First-principles data

- ordered In0.25Ga0.25Al0.5N [Ama2, No. 40]: PBE mean atomic volume 12.1 Å³ per atom
- ordered WS0.5Se1.5 [P3m1, No. 156], (0001) plane strained biaxially by +0.75%: GW (G₀W₀@PBE) (remark: doubtful) calculated E_gap 1.41 eV